Mo((CH3)3CN)2Cl2 adsorbed on Mo(110); RPBE//rev-vdW-DF2 (remark: the same calculation in rev-vdW-DF2 missed its lab check on binding energies; some starts fell apart, so it may be short-lived); harmonic free energy of adsorption at 10 Pa (200 °C): -0.78 eV; harmonic free energy of adsorption at 10 Pa (300 °C): -0.45 eV; harmonic free energy of adsorption at 10 Pa (400 °C): -0.13 eV